Computed values

Compound	Space group	System	Theory	Remark	Result
gallium nitride	-	S–vacancy defect pair (S_N–V_Ga), net spin 1 μB at charge -1 and 0 μB at charge -2	hybrid DFT (HSE06)	from an extrapolated curve; such barriers missed their lab check, and real ones can be far lower	classical thermal barrier for hole capture from the 1D configuration-coordinate model, starting charge state -2 1.03 eV
monoclinic hafnia	-	Sc–Cu defect pair (Sc_Hf–Cu_i), net spin 1 μB at charge +1 and 0 μB at charge 0	DFT (r2SCAN)	the host also self-traps holes; from an extrapolated curve; such barriers missed their lab check, and real ones can be far lower	classical thermal barrier for hole capture from the 1D configuration-coordinate model, starting charge state 0 0.08 eV
4H-SiC	P63mc	Mg on Si's site next to Mg on Si's site, on the hexagonal site of Si and the quasi-cubic site of Si, net spin 2 μB at charge 0 and 3 μB at charge -1, in a metastable form at charge -1	HISS	the spin is unsure; may be a broken-symmetry spin state; from an extrapolated curve; such barriers missed their lab check, and real ones can be far lower	classical thermal barrier for hole capture from the 1D configuration-coordinate model, starting charge state -1 0.24 eV
HfZrO4	Pc	Rh on Hf's site, net spin 0 μB at charge -3 and 1 μB at charge -4, in a metastable form at charge -3	hybrid DFT (HSE06)	it has rearranged away from the named sites; one charge is never the lowest (negative U); such barriers missed their lab check, and real ones can be far lower	classical electron trapping barrier from configuration-coordinate potential energy curves, defect charge -3 before capture 0.07 eV; Marcus activation energy for electron capture by the defect in charge state -3 0.06 eV
silicon	-	Bi–Bi defect pair (Bi_Si–Bi_Si), net spin 1 μB at charge +1 and 0 μB at charge 0	hybrid DFT (HSE06)	one charge is never the lowest (negative U); it has rearranged away from the named sites; the pair isn't bound at some charges; one vibration describes it poorly; from an extrapolated curve; such barriers missed their lab check, and real ones can be far lower	classical electron trapping barrier from configuration-coordinate potential energy curves, defect charge +1 before capture 0.00 eV; Marcus activation energy for electron capture by the defect in charge state +1 0.00 eV; Eb (Marcus), hole capture, q = 0 0.14 eV
anatase titanium dioxide	I41/amd	vanadium substituting for Ti, net spin 1 μB at charge 0 and 2 μB at charge -1	HISS	the carrier changes its orbital on the way; from an extrapolated curve; such barriers missed their lab check, and real ones can be far lower	classical electron trapping barrier from configuration-coordinate potential energy curves, defect charge 0 before capture 0.00 eV
hexagonal La2O3	P-3m1	Sn on La's site, net spin 0 μB at charge -1 and 1 μB at charge -2, in a metastable form at charge -1	HISS	one charge is never the lowest (negative U); one vibration describes it poorly; from an extrapolated curve; such barriers missed their lab check, and real ones can be far lower	classical electron trapping barrier from configuration-coordinate potential energy curves, defect charge -1 before capture 0.44 eV; Marcus activation energy for electron capture by the defect in charge state -1 0.33 eV
alpha-aluminum oxide	-	N interstitial (N_i), net spin 1 μB at charge +2 and 2 μB at charge +1	DFT (r2SCAN)	the same atoms are lower as another defect; a lower electronic state was found; from an extrapolated curve; such barriers missed their lab check, and real ones can be far lower	classical electron trapping barrier from configuration-coordinate potential energy curves, defect charge +2 before capture 0.03 eV; classical thermal barrier for hole capture from the 1D configuration-coordinate model, starting charge state +1 0.17 eV
gallium phosphide	-	Rh substituting for Ga (Rh_Ga), net spin 2 μB at charge 0 and 3 μB at charge -1, in a metastable form at charge 0	hybrid DFT (HSE06)	from an extrapolated curve; such barriers missed their lab check, and real ones can be far lower	classical electron trapping barrier from configuration-coordinate potential energy curves, defect charge 0 before capture 2.01 eV; classical thermal barrier for hole capture from the 1D configuration-coordinate model, starting charge state -1 0.85 eV
monoclinic IGZO	P2/m	Li–N defect pair (Li_Zn–N_O), with its cations ordered, on the O site with 2 Ga + 2 Zn neighbours at a mean 2.03 Å, net spin 1 μB at charge +1 and 0 μB at charge 0	hybrid DFT (HSE06)	one charge is never the lowest (negative U); such barriers missed their lab check, and real ones can be far lower	classical electron trapping barrier from configuration-coordinate potential energy curves, defect charge +1 before capture 0.00 eV; Marcus activation energy for electron capture by the defect in charge state +1 0.00 eV; Eb (Marcus), hole capture, q = 0 0.01 eV
β-Ga2O3	C2/m	Rh on Ga's site, on the Ga site with 6 O neighbours at a mean 2.00 Å, net spin 2 μB at charge +2 and 1 μB at charge +1	HISS	the host also self-traps holes; such barriers missed their lab check, and real ones can be far lower	classical thermal barrier for hole capture from the 1D configuration-coordinate model, starting charge state +1 0.03 eV; Eb (Marcus), hole capture, q = +1 0.03 eV
cubic indium(III) oxide	-	Sn–vacancy defect pair (Sn_In–V_In), on the In site with 6 O neighbours at a mean 2.18 Å and the In site with 6 O neighbours at a mean 2.19 Å, net spin 2 μB at charge +2 and 1 μB at charge +1	DFT (r2SCAN)	one charge would lose its carrier to a band; from an extrapolated curve; such barriers missed their lab check, and real ones can be far lower	classical electron trapping barrier from configuration-coordinate potential energy curves, defect charge +2 before capture 0.38 eV; Marcus activation energy for electron capture by the defect in charge state +2 0.70 eV